Calculated properties

formula & space group & system & theory & remark & result \\
\hline
C2H4 adsorbed on Al/Rh-terminated RhAl(110) & - & - & rev-vdW-DF2 & this method missed its lab check on binding energies & adsorption Gibbs free energy ΔG$_{ads}$(T, p) at T = 200 °C and p = 10 Pa, harmonic approximation 0.08 eV; adsorption Gibbs free energy ΔG$_{ads}$(T, p) at T = 300 °C and p = 10 Pa, harmonic approximation 0.32 eV; adsorption Gibbs free energy ΔG$_{ads}$(T, p) at T = 400 °C and p = 10 Pa, harmonic approximation 0.55 eV \\
bare Co(0001) surface & - & band of the S-C stretch of CH2 bonded to C and S (mixed with the skeletal bend at CH2 bonded to C and S; one mode per cell) at the reacting site after the step EtSH → SEt* + H* (EtSH dissociates at a bond to H), A$_{cell}$ = 0.8 nm² & r²SCAN+rVV10 & not checked against measurements; the product may have lower forms & I$_{IR}$ per cell (E ⊥ surface) 0.3 km/mol \\
the intermediate in the aqueous cleavage of the Si-O bond of Si(OSiH3)3-OH (a cluster model of SiO2) by acid hydrolysis with H3O⁺ & - & 3 further explicit waters, etchant at 1 mol/L, associative path; at this point: adduct & ωB97M-V/SMD//B3LYP-D4 & - & Wiberg bond index (WBI) for the Si-O bond to the departing group 0.46; charge of the central Si in Knizia's intrinsic atomic orbital scheme 1.90 e; net atomic charge of the leaving O from IAO population analysis -0.71 e \\
Cl-covered Si(001)-2×1, with one P atom just under the site & - & reaction H2(g) + Cl* → H* + HCl(g) (exchange with a surface group; the two bonds swap partners) at a surface Si atom, 2.36 nm² cell & rev-vdW-DF2//r²SCAN+rVV10 & not checked against measurements & activation energy with respect to the adsorbed reactant 1.93 eV; E$_{TS}$ relative to separated reactants 1.89 eV; barrier for the back reaction of the adsorbed products 1.28 eV \\
gas-phase dissociative electron attachment e⁻ + Zn(allyl)Me → ZnMe⁻ + allyl & - & - & r²SCAN-D4//ωB97X-D3(BJ) & not checked against measurements & thermochemical threshold at 0 K 1.47 eV \\
amorphous In-Ga-Zn oxide (In:Ga:Zn = 2:1:1) & - & O atom (bonded to 3 In; 1.61 Å from the defect) at interstitial H (charge -1; as a hydroxyl; nearest metals In at 2.8 Å, In at 2.8 Å, In at 2.9 Å, In at 3.0 Å and In at 3.1 Å) & r²SCAN & such values missed their lab check; a learned potential made the glass; it may ionize in a larger cell; metals trap two of the electrons, and in HSE06 such forms are almost never as stable as charge +1; includes a lasting rearrangement of the glass; the sign means little, as η is near 1 & ¹⁷O C_Q -2.67 MHz; η$_Q$ 0.93 \\
Si(001)-2×1 surface without adsorbates & - & band of the scissor of SiH2 bonded to Ge and Si (one mode per cell) at the reacting site after the step Si2H6(g) → Si2H5* + H* (at neighbouring atoms of two dimers in one row (bare Si and bare Ge)), A$_{cell}$ = 2.4 nm² & r²SCAN+rVV10 & not checked against measurements; this method's intensities are noisy on Si and Ge, and weak ones by twofold or more; the product may have lower forms & I$_{IR}$ per cell (E ⊥ surface) 12 km/mol \\
gaseous HfCpH & - & name: (cyclopentadienyl)hydridohafnium & ωB97M-V//ωB97X-D3(BJ) & not checked against measurements; spin-contaminated & negative-ion vertical detachment energy 0.30 eV \\
isolated Ru adatom on a pseudomorphic Pt monolayer on Ir(111) & - & - & transition-state theory on PBEsol with r²SCAN+rVV10's prefactor & not checked against measurements; the added element's arrangement is assumed; only a scale, as the barrier is under 3 kT & Γ$_{hop}$ per path in the easiest direction at 400 °C 9.9e+10 s⁻¹ \\
gas-phase electron-impact dissociative ionization Al(NCO) + e⁻ → Al⁺ + NCO + 2e⁻ & - & - & CCSD(T)//ωB97X-D3(BJ) & not checked against measurements & thermochemical threshold at 0 K 11.26 eV \\
orthorhombic PtSi & Pnma & freestanding (010) thin film (t = 0.54 nm), d = 3 ML, current parallel to [100], T = 300 K & RPBE on rescaled r²SCAN geometries & not checked against measurements & ballistic Landauer conductance per unit width at μ − E$_F$ = -0.2 eV 4.89 G₀/nm; ballistic Landauer conductance per unit width at μ − E$_F$ = -0.1 eV 4.15 G₀/nm; ballistic Landauer conductance per unit width at μ − E$_F$ = +0.1 eV 3.48 G₀/nm; ballistic Landauer conductance per unit width at μ − E$_F$ = +0.2 eV 3.76 G₀/nm \\
HfF$_4$(100) surface & - & reaction Hf* + 4 F* + 2 HCl(g) → Hf vacancy + HfF2Cl2(g) + 2 HF(g) at a top Hf atom (originally bonded to 6 F), A = 1.52 nm² per surface cell & r²SCAN+rVV10 & this method missed its lab check on which materials etch & overall reaction energy per removed atom 4.01 eV \\
tetragonal SrNi$_4$Sn$_2$ & I4/mcm & r²SCAN geometry & r²SCAN+SOC & - & areal ballistic conductance for transport normal to the (001) plane 0.570 ×10¹⁵ S/m²; areal ballistic conductance for transport normal to the (100) plane 0.399 ×10¹⁵ S/m²; areal ballistic conductance for transport normal to the (110) plane 0.396 ×10¹⁵ S/m²; areal ballistic conductance for transport normal to the (101) plane 0.538 ×10¹⁵ S/m²; areal ballistic conductance for transport normal to the (111) plane 0.497 ×10¹⁵ S/m² \\
interstitial carbon impurity at the Σ17 asymmetric grain boundary (1 $\bar{5}$ 5)/($\bar{7}$ $\bar{1}$ 1) in body-centred cubic molybdenum, misorientation angle 61.9° & - & 64 sites prescreened with a machine-learned potential, this one at rank 34 from the most stable, 0.71 solute atoms per square nanometre & GGA-PBEsol & not checked against measurements; may depend on the cell's size & E$_{seg}$ relative to the most stable site in bulk Mo (negative if bound) -0.65 eV \\
Al adatom on free-standing single-layer 1H-MoS$_2$ under 2% biaxial tensile strain, with one S vacancy in the top face and one in the bottom face as close as possible & - & - & HSE06+rVV10 on r²SCAN+rVV10 geometries & not checked against measurements & E$_b$ for penetration through the sheet, from the most stable site 1.72 eV \\
S substituting for O at the 180° domain wall on (21$\bar{3}$0) in wurtzite ZnO & - & kinked IDB*, kink spacing 2½ cells, migrating by kink motion, charge state 0, one defect per 89 Å² of wall & r²SCAN on r²SCAN+rVV10 geometries & not checked against measurements & trapping energy of the defect at the domain wall, positive if attractive 0.016 eV; magnitude of the defect energy difference between the two domains 0.000 eV \\
180°-twisted HfS$_2$ bilayer with AbC AcB stacking & - & compressed along the stacking direction at 8 GPa, stacking written bottom first, anions in caps & rev-vdW-DF2 & not checked against measurements & Δφ (electrostatic potential in vacuum, above minus below) 7.8 mV; rigid-layer shear mode frequency 28.4 1/cm; rigid-layer breathing mode frequency 65.4 1/cm; ΔV (electrostatic potential averaged over atomic sites, top layer − bottom layer) -4.3 mV \\
Li–Cr pair (neutral atoms, isolated) & - & lowest-lying state found, measured from the free-atom dissociation limit & scalar-relativistic MP2 & not checked against measurements & pair interaction energy at an interatomic distance of 1.3 Å 6.148 eV \\
dissociation of adsorbed CH$_3$CH(CH$_3$)NCHCHNC(CH$_3$)CH$_3$ into adsorbed CH$_3$CH(CH$_3$)NCHCHNC(CH$_2$)CH$_3$ and H on the Al/Co-terminated CoAl(110) surface & - & - & optB88-vdW//rev-vdW-DF2 & the same calculation in rev-vdW-DF2 missed its lab check; the program warned about an electronic state & reaction barrier measured from the adsorbed reactant 0.78 eV \\
a free-standing (001) film of 2 cation layers cut from tetragonal (P42/nmc) Hf0.5Zr0.5O2 & - & indexed on a 3.6 × 3.6 × 5.2 Å cell, Hf and Zr in alternate planes, with 2 × (O replaced by 2 F) on each face per 26 Å² cell & one-shot HSE06 on r²SCAN+rVV10 orbitals and geometries & not checked against measurements; the film left that phase as it relaxed, and what it became depends on the search; the bare film was held to its symmetry & reaction energy relative to the bare film per O replaced by 2 F, consuming HF and releasing H$_2$O (negative if favorable) -2.028 eV \\
gaseous CFCl2Br⁺ & - & doublet, in loosely held pieces, cation of: bromodichlorofluoromethane & ωB97X-D3(BJ) & - & d(C–F) 1.265 Å; shortest C–Cl distance 1.628 Å; d(C–Br) 3.306 Å \\
the gas-phase reaction PH2(vinyl) → PH2 + vinyl & - & - & a collision-limit estimate on ωB97M-V//PBE0-D3(BJ) & not checked against measurements & upper limit of log10 k∞ (k∞ in s⁻¹) at 200 °C -19.2; upper limit of log10 k∞ (k∞ in s⁻¹) at 300 °C -12.6; upper limit of log10 k∞ (k∞ in s⁻¹) at 400 °C -8.0 \\
bare Rh(111) & - & C atom (in C4H4S; bonded to H and 2 C, and to Rh of the surface; one of 2 alike) of reacted thiophene (rearranged), coverage 1.01 per nm² & r²SCAN ΔSCF on r²SCAN+rVV10 geometries & not checked against measurements; other products may be lower & core-level C 1s binding-energy shift (relative to C bonded to H and 2 C in gaseous thiophene, after adding the adsorbate-free surface's work function) -1.20 eV; initial-state part of the C 1s shift (relative to C bonded to H and 2 C in gaseous thiophene, after adding the adsorbate-free surface's work function) 1.76 eV; final-state (screening) part of the C 1s shift (relative to C bonded to H and 2 C in gaseous thiophene, after adding the adsorbate-free surface's work function) -2.96 eV \\
TiO$_2$ in the rutile structure & - & monodomain P1 phase at 0 K, epitaxially strained in the (101) plane to match MoO$_2$, ideal rutile parent axes, fixed-strain conditions & r²SCAN+rVV10 with PBEsol's Born charges and ε∞ & this method missed its lab check; undoped rutile TiO2 comes out much too soft & smallest principal static dielectric constant ε$_s$,min 80.5; second-largest eigenvalue of the total (electronic + ionic) dielectric tensor 113; maximum principal static relative permittivity 205 \\